Simulation summary

r2SCAN shifted to the HSE06 gap predicts that Ag<sub>3</sub>Br<sub>2</sub>F<sub>6</sub>Sb [C2/m] has a real part of the refractive index at 589 nm with the electric field 42° off the a axis of 1.76, a RI at 589 nm (along b) of 1.81 and a principal index of refraction at λ = 589 nm with vibration direction 44° from c of 1.86. r2SCAN meta-GGA gives CeIr<sub>2</sub>P<sub>2</sub> [P4/nmm] a G of 93.6 GPa, a modulus of elasticity in tension of 241 GPa, a Poisson ratio (ν) of 0.29, a density of 11.8 g/cc, a bulk modulus (K) of 189 GPa and a universal anisotropy of 0.07. r2SCAN+rVV10 gives Ba<sub>2</sub>La<sub>4</sub>O<sub>2</sub>Sb<sub>3</sub> [I4/mmm] a La–O nearest-neighbor distance of 2.51 Å, a Ba–O nearest-neighbor distance of 2.75 Å and a La–Sb nearest-neighbor distance of 3.28 Å. r2SCAN meta-GGA gives AgCa<sub>2</sub>Sr [Pnma] a net spin moment of 0.12 μB/atom. r2SCAN+rVV10 predicts that Br<sub>8</sub>H<sub>2</sub>NaOs [C2/m] has a CBM effective mass of 2.80 m_0. r2SCAN meta-GGA gives PtSc<sub>2</sub>Si [P2<sub>1</sub>/m] a resistivity × MFP, worst axis of 233 ×10⁻¹⁶ Ω m². r2SCAN meta-GGA gives CaHNaO<sub>4</sub>Si [P2<sub>1</sub>] a hole eff. mass (5° from [101]) of 3.8 m_0, a hole eff. mass (4° from [10−1]) of 6.0 m_0 and an effective mass of holes in the b direction of 17 m_0. r2SCAN meta-GGA predicts that CrFe<sub>2</sub> [I4/mmm] has a ratio of absorption cross-section to particle volume for a small sphere suspended in water at wavelengths of 400 to 700 nm of 8.6 μm²/μm³ and a ratio of absorption cross-section to particle volume for a small sphere suspended in water at wavelengths of 700 to 1350 nm of 4.3 μm²/μm³. r2SCAN meta-GGA gives SrMn2Pt3 [P6/mmm] a relative change in magnetic moment per unit volumetric strain, (dM/M)/(dV/V) of 0.37 and a bulk modulus (K) of 119 GPa. r2SCAN meta-GGA predicts that GaLa<sub>3</sub>Ni [C2/m] has a size of the Ga NMR quadrupolar coupling C<sub>Q</sub> of 12.1 MHz and a highest pure quadrupole resonance frequency of gallium of 6.19 MHz. r2SCAN+rVV10 gives CsEuHgTe3 [Cmcm] an electronic DOS at the Fermi energy of 0.58 per eV per atom. r2SCAN+U predicts that Co<sub>2</sub>O<sub>9</sub>RhSr<sub>3</sub> [C2] has an incompressibility of 143 GPa. r2SCAN meta-GGA gives Cu<sub>3</sub>Sn<sub>4</sub> [R-3m] a volume per atom of 20.1 Å³/atom. r2SCAN + spin-orbit coupling gives Ag<sub>2</sub>CrO<sub>6</sub>P [C2/m] an orbital moment μ<sub>L</sub> of Ag for b-axis magnetisation of 0.004 μ_B, an orbital moment μ<sub>L</sub> of Cr for b-axis magnetisation of -0.016 μ_B, an orbital moment μ<sub>L</sub> of Ag for spins parallel to [−0.16 0 1] of 0.004 μ_B and an orbital moment μ<sub>L</sub> of Cr for spins parallel to [−0.16 0 1] of -0.008 μ_B. r2SCAN meta-GGA predicts that CuIn<sub>2</sub>Zr<sub>6</sub> [P-62m] has an interband part of Im ε(ω) at a photon energy of 0.5 eV of 45, an interband part of Im ε(ω) at a photon energy of 0.75 eV of 30, an interband part of Im ε(ω) at a photon energy of 1 eV of 19, an interband part of Im ε(ω) at a photon energy of 1.25 eV of 21, an interband part of Im ε(ω) at a photon energy of 1.5 eV of 25 and an interband part of Im ε(ω) at a photon energy of 2 eV of 17. r2SCAN+rVV10 gives KRhH2F8 [P-1] a mean Bader atomic volume of potassium of 19.5 Å³, a mean Bader atomic volume of rhodium of 9.5 Å³, a mean Bader atomic volume of hydrogen of 1.1 Å³ and a mean Bader atomic volume of fluorine of 15.1 Å³. r2SCAN shifted to the HSE06 gap gives F<sub>6</sub>Rb<sub>4</sub>Zn [R-3c] a direct optical absorption onset E<sub>onset</sub> at 1 μm⁻¹ of 7.80 eV, a calculated absorption onset relative to the band gap of 0.87 eV, a direct optical absorption onset E<sub>onset</sub> at 10 μm⁻¹ of 8.61 eV, a linear absorption coefficient (direct transitions, 589 nm) of 0.00 per μm and an ideal solar cell efficiency η (thickness L = 0.5 μm, direct absorption) of 0.0 %. r2SCAN meta-GGA predicts that B<sub>2</sub>LuOs<sub>3</sub> [P6/mmm] has a ratio of absorption cross-section to particle volume for a small sphere suspended in water at wavelengths of 400 to 700 nm of 17 μm²/μm³ and a ratio of absorption cross-section to particle volume for a small sphere suspended in water at wavelengths of 700 to 1350 nm of 5.6 μm²/μm³. r2SCAN meta-GGA predicts that AgPdF6 [Cc] has a CBM effective mass of 11.00 m_0. r2SCAN meta-GGA gives GaPd<sub>14</sub>Sc [P4/mmm] an electric field gradient V<sub>zz</sub> at Sc of -0.59 ×10²¹ V/m², a (V<sub>xx</sub> − V<sub>yy</sub>)/V<sub>zz</sub> at the Sc site of 0.00, a size of the Sc NMR quadrupolar coupling C<sub>Q</sub> of 3.14 MHz, a highest pure quadrupole resonance frequency of scandium of 0.673 MHz, an electric field gradient V<sub>zz</sub> at Ga of -0.97 ×10²¹ V/m² and a (V<sub>xx</sub> − V<sub>yy</sub>)/V<sub>zz</sub> at the Ga site of 0.00. r2SCAN meta-GGA gives Ba2Ag [C2/m] an enthalpy of formation of -0.17 eV per atom. r2SCAN meta-GGA gives Ru<sub>2</sub>Y<sub>2</sub>Zn<sub>3</sub> [C2/m] a real part of the dielectric constant at a wavelength of 633 nm of 0.18 and an Im(ε) at 633 nm of 20. r2SCAN+rVV10 shifted to the HSE06 gap gives C2H7NO3S [P21/c] a direct optical absorption onset E<sub>onset</sub> at 1 μm⁻¹ of 8.32 eV, a calculated absorption onset relative to the band gap of 0.49 eV, a direct optical absorption onset E<sub>onset</sub> at 10 μm⁻¹ of 8.69 eV, a linear absorption coefficient (direct transitions, 589 nm) of 0.00 per μm and an ideal solar cell efficiency η (thickness L = 0.5 μm, direct absorption) of 0.0 %. r2SCAN+U+rVV10 gives C2H9FeNO7P2 [P-1] a largest on-site spin moment (sphere-integrated) of 3.44 μ_B.